DFT results

[r²SCAN + T-matrix and Boltzmann transport] 3C-silicon carbide, Si-site Fe (FeSi), charge +2, 2 unpaired electrons, no free-carrier scattering, 1e20 defects/cm³ (remark: this method missed its lab check on dopants that give free carriers; the defect's scattering is probably a little low; leaves out scattering by the defect's spin or reorientation; may not be converged in the phonon mesh): lattice thermal conductivity κL at 300 K including only the force-constant perturbation of the defect = 347 W/m-K